Computed values

InGaSeTe (Ima2, #46), under biaxial strain of +2% in the (001) plane | MACE-MPA-0 (machine-learned potential) | strain energy E_s: 3.537 meV/atom | average in-plane stress (tensile positive): 0.927 GPa
HfCo4Al8 (I4/mmm, #139) | DFT-PBEsol | mean atomic volume: 13.4 A^3/atom
Hf2Zr3N5 (I4/mmm, #139) | DFT (LDA) (remark: doubtful) | DOS within ~0.2 eV of E_F: 0.300 states/eV per atom
SnPtS4 (P2/m, #10) | DFT-PBE | electron effective mass: 0.45 m₀